DFT results

Within r2SCAN+rVV10, a Hf atom (bonded to 4 Cl, and to F of the surface) of intact adsorbed HfCl4 on amorphous SiO2 with 4.1 F atoms/nm² (surface concentration Γ = 0.69 nm⁻²) (remark: one small patch, and a learned potential made the glass; the surface is metastable, as it has a lower form) is found to have a shortest Hf-Cl bond distance of 2.30 Å, a d_max(Hf–Cl) of 2.32 Å, a Hf–F(surf) bond length of 2.71 Å and a z − z(top heavy atom of the adsorbate-free surface) of 0.3 Å.